First-principles data

Ca5ZnO6 [P-6m2], -1.5% biaxial strain parallel to (0001)
functional: r2SCAN
lattice constant a: 3.889 angstrom
c-axis lattice parameter: 14.11 angstrom
volumetric mass density: 3.250 g/cm^3
nearest-neighbor distance averaged over all atoms: 2.216 angstrom
minimum distance from Zn to its nearest neighbors: 2.166 angstrom
distance from Zn to its farthest first-shell neighbor: 2.245 angstrom

GdCo4B4 [P4_2/nmc]
functional: PBE
lattice constant a: 5.017 angstrom
c-axis lattice parameter: 7.005 angstrom
volumetric mass density: 8.217 g/cm^3
nearest-neighbor distance averaged over all atoms: 2.007 angstrom
minimum distance from Co to its nearest neighbors: 2.053 angstrom
distance from Co to its farthest first-shell neighbor: 2.109 angstrom
experiment: a = 5.043, c = 7.049 Å (298 K)